DFT results

HSEsol predicts that Au2Ge2BiSb (Pm, monoclinic) (-1% uniaxial strain along [001]) (remark: doubtful: it relaxed to a cell whose proportions differ from the given one's by over 8%) has a calculated bandgap of 0.0 eV.

SevenNet-l3i5 (machine-learned potential) gives Ti5NbAl2C4 (P3m1, trigonal) a Hill shear modulus of 87.37 GPa, a modulus of elasticity (Hill average) of 223.3 GPa, an elastic modulus C11 of 312.6 GPa, an elastic modulus C12 of 115.7 GPa, an elastic modulus C13 of 96.59 GPa and an elastic modulus C33 of 270.9 GPa.

MVS predicts that Au3Sn6BiSb2 (C2/m) has a DOS within ~0.4 eV of EF of 0.410 states/eV per atom.

DFT-PBEsol predicts that Sc6AlN7 (Immm) (+1.6% biaxial strain in the (001) plane, other dimensions held) has a lowest zone-center optical phonon frequency (negative if imaginary) of -112.1 1/cm.

r2SCAN+D3(BJ) gives PtAsO2F6 (Cmmm) an E_form of -1.2 eV per atom.

DFT (r2SCAN) gives Ni2ScGe2 (I4/mmm) a room-temperature resistivity of 27 μΩ-cm.

DFT (r2SCAN) predicts that Nb2MoAu (P4/mmm, tetragonal) has a resistivity–mean free path product in the basal plane of 9.472 10⁻¹⁶ Ω m².

CAM-B3LYP predicts that GeZr2O6 (Cm, monoclinic) has a calculated bandgap of 7.7 eV.

PET-OMat-S (machine-learned potential) predicts that AlNiF6 (R-3, rhombohedral) (remark: doubtful: the cell is unstable against strain in DFT) has an elastic modulus C44 of 75.79 GPa, a Poisson's ratio (Voigt–Reuss–Hill average) of 0.108, a polycrystalline P-wave velocity of 5.804 km/s, a transverse sound velocity vt of the polycrystalline aggregate of 3.847 km/s and a ΘD (elastic) of 555.2 K.

DFT-PBEsol gives MgZn3S2Se2 (Fmm2) a lowest zone-center optical phonon frequency (negative if imaginary) of 77.11 1/cm, a directionally averaged lattice thermal conductivity κL at 300 K of 11.38 W/m·K and a κl,avg (300 K, no isotope scattering) of 11.84 W/m·K.

PET-OMat-S (machine-learned potential) predicts that Rb2Au6SiGe (R3m, rhombohedral) has a ΘD (elastic) of 125.9 K.

DFT (r2SCAN) predicts that Ba3In3Ge2SbO14 (P321) has a CBM effective mass of 0.37 m_0.

TPSS gives Be3Zn3S4Te2 (P3m1, trigonal) (remark: doubtful: it includes the strain energy of another functional's geometry) an E_form of -0.7 eV per atom.

PET-OMAD-S (machine-learned potential) predicts that TiNbIn2 (P4/mmm, tetragonal) has an elastic modulus C44 of 92.34 GPa and a Poisson's ratio (Voigt–Reuss–Hill average) of 0.298.

DFT (r2SCAN) predicts that Mg2HgZnSe4 (Pmm2, orthorhombic) has a mean electronic dielectric constant ε∞ of 5.932 and a directionally averaged long-wavelength refractive index of 2.436.

DFT-PBEsol predicts that SnSe2 (I-42d, tetragonal) (on the lattice of GeSe2) (remark: without LO-TO splitting) has a highest optical phonon frequency at Γ of 255 1/cm.